Computed values

With PBEsol, we obtain for ZrO2:Ca (Pca2₁, 3.12% cation-site substitution, 1.56% of O sites vacant for charge balance) (zero stress, single Zr31CaO63 SQS, single domain, axis 1 ∥ long axis, axis 3 ∥ P (fluorite reference)) (remark: not checked against measurements) a piezoelectric constant d33 of -2.2 pm/V, a piezoelectric constant d31 of -1.4 pm/V, a piezoelectric constant d32 of -3.5 pm/V, a piezoelectric constant d15 of -2.7 pm/V, a piezoelectric constant d24 of 9.5 pm/V and a piezoelectric constant d33,f of a clamped film (along c) of -3.83 pm/V.
Calculations on wurtzite-type AlN with ytterbium substituted on 8.33% of the cation sites (single-domain, fully relaxed Al44Yb4N48 supercell, one special quasi-random structure) with r²SCAN (remark: the same calculation in r2SCAN+rVV10 missed its lab check) yield a piezoelectric constant d33 of 7.1 pm/V, a piezoelectric constant d31 of -2.9 pm/V, a piezoelectric constant d15 of -2.7 pm/V and a piezoelectric constant d33,f of a clamped film (along c) of 5.07 pm/V.
Calculations on ZrO2:Cr (Pca2₁, 6.25% cation-site substitution, 1.56% of O sites vacant for charge balance) (zero stress, single Zr30Cr2O63 SQS, single domain, axis 1 ∥ long axis, axis 3 ∥ P (fluorite reference)) with r²SCAN (remark: not checked against measurements) yield a piezoelectric constant d33 of -2.7 pm/V, a piezoelectric constant d31 of -3.1 pm/V, a piezoelectric constant d32 of -2.3 pm/V, a piezoelectric constant d15 of -3.6 pm/V, a piezoelectric constant d24 of 7.6 pm/V and a piezoelectric constant d33,f of a clamped film (along c) of -4.29 pm/V.
Calculations on wurtzite AlN co-doped with Be (4.17% of cation sites) and Si (4.17% of cation sites) (single-domain, fully relaxed Al44Be2Si2N48 supercell, one special quasi-random structure) with LDA (remark: the same calculation in r2SCAN+rVV10 missed its lab check) yield a piezoelectric constant d33 of 5.7 pm/V, a piezoelectric constant d31 of -2.4 pm/V, a piezoelectric constant d15 of -2.9 pm/V and a piezoelectric constant d33,f of a clamped film (along c) of 4.32 pm/V.